Calculated properties

crystal; symmetry; system; method; result
tetragonal gold gallium telluride AuGaTe2; I-42d; +3.6% [110] uniaxial strain, lateral dimensions fixed; DFT-PBEsol; "strain energy per atom 10.20 meV per atom; stress along the uniaxial loading direction (positive for tension) 2.988 GPa"
monoclinic BrClILa; Pm; +3.38% shear, axes [100] and [010]; SevenNet-l3i5 (machine-learned potential); "strain energy per atom 2.039 meV per atom; shear stress component 0.580 GPa"
In3GaS3Se3; R3; -3% biaxial strain in the (0001) plane; DFT-r2SCAN; "strain energy per atom 20.39 meV per atom; mean biaxial stress (tension positive) -4.862 GPa"
LaLuO3; Pnma; -1% uniaxial strain along [100]; DFT-r2SCAN; "strain energy per atom 0.903 meV per atom; stress along the uniaxial loading direction (positive for tension) -1.971 GPa"
rhombohedral ILaNa2O6; R-3; biaxially strained by +2% in the (11-20) plane; DFT-PBEsol; "strain energy per atom 5.517 meV per atom; mean biaxial stress (tension positive) 3.064 GPa"
Na2Ga2OSe3; C2; +0.5% uniaxial strain along [010]; DFT-PBEsol; "strain energy per atom 0.069 meV per atom; stress along the uniaxial loading direction (positive for tension) 0.202 GPa"
monoclinic indium aluminum gallium sulfide In2AlGaS4; Cm; biaxially strained by -0.5% in the (010) plane; DFT-r2SCAN; "strain energy per atom 0.300 meV per atom; mean biaxial stress (tension positive) -0.405 GPa"
monoclinic HgSc2Se2Te2; C2; biaxially strained by -1.5% in the (001) plane; N12; "strain energy per atom 1.867 meV per atom; mean biaxial stress (tension positive) -0.537 GPa"
tetragonal BrCl5Cs2Ge; I4mm; [110] axis strained uniaxially by +0.8%; PBEsol+D3; "strain energy per atom 0.115 meV per atom; stress along the uniaxial loading direction (positive for tension) 0.155 GPa"
rhombohedral AlBGa2P4; R3m; biaxially strained by -2.25% in the (11-20) plane; DFT-PBEsol; "strain energy per atom 12.27 meV per atom; mean biaxial stress (tension positive) -4.926 GPa"
Cu10InSn; C2/m; -2.4% biaxial strain in the (010) plane; DFT-r2SCAN; "strain energy per atom 8.594 meV per atom; mean biaxial stress (tension positive) -4.403 GPa"
trigonal AlAsIn2Sb2; P3m1; +2% (0001) biaxial strain, out-of-plane dimension fixed; PET-OMat-S (machine-learned potential); "strain energy per atom 7.908 meV per atom; mean biaxial stress (tension positive) 1.889 GPa"